Q: What does HSE06 give for Ga_Pd in Cu3Au-type Pd₃Sn (1 out of 24) (remark: doubtful: it includes the strain energy of another functional's geometry)?
A: The ΔE_sub is 0.06 eV.

Q: What does r2SCAN+SOC give for InGaNAs (Pmm2)?
A: The density of states within about 0.4 eV of the Fermi energy is 0.140 states/eV per atom.